Calculated properties

Crystal & Symmetry & Case & Theory & Remark & γ_surf [J/m²] \\
\hline
(041)-oriented orthorhombic CrYB4 surface & Pbam, orthorhombic & - & DFT (r2SCAN) & - & 2.6 \\
(010)-oriented wurtz-stannite CdLi2GeS4 surface & - & - & r2SCAN+rVV10 & - & 0.4 \\
ZrFe3 & R-3m & (0001) surface & DFT (r2SCAN) & - & 2.3 \\
(210)-oriented cubic SnHfBa2O6 surface & Fm-3m, cubic & - & DFT (r2SCAN) & - & 1.5 \\
(211)-oriented cubic PbTl2O4 surface & Fd-3m, cubic & - & DFT (r2SCAN) & may be polar & 0.6 \\
(11-1)-oriented monoclinic HgAg2SiSeS3 surface & Cm, monoclinic & - & DFT (r2SCAN) & perhaps lowered by a distortion & 0.3 \\
(112)-oriented orthorhombic Pb3Au4 surface & Cmcm, orthorhombic & - & DFT (r2SCAN) & perhaps lowered by a distortion & 0.5 \\
Ti2V2O7 & P-1 & (120) surface & DFT (r2SCAN) & - & 1.1 \\